Computed values

## Zr-Pd-Zn compound Zr2Pd2Zn (P4/mbm)
DFT (r2SCAN) results
number of electrons in occupied 4d states per Zr atom: 3.1
normalized first moment of the occupied Zr 4d projected density of states about EF: -2.31 eV
number of electrons in occupied 4d states per Pd atom: 9.2
normalized first moment of the occupied Pd 4d projected density of states about EF: -4.07 eV
number of electrons in occupied 3d states per Zn atom: 10
normalized first moment of the occupied Zn 3d projected density of states about EF: -7.03 eV